DFT results

At the PBEsol on HSE06 geometries level, Pd_Al in α-alumina [R-3c, no. 167] (charge -1, spin 1, about C3 symmetry, nucleus: Al with 6 O at 1.89 to 1.95 Å, 2.68 Å from the atom with the most spin) shows a ²⁷Al CQ of 2.00 MHz and an atomic spin population (Voronoi partitioning) of -0.003 electrons. At the PBEsol on HSE06 geometries level, Li on Al's site next to Zn on Al's site in wurtzite AlN [P63mc] (charge 0, spin 3/2, about Cs symmetry, nucleus: Al with 4 N at 1.87 to 1.89 Å, 1.89 Å from the atom with the most spin, mean of 2 alike, the higher in isotropic coupling's size of 2 such) shows a ²⁷Al CQ of 2.73 MHz and an atomic spin population (Voronoi partitioning) of 0.000 electrons.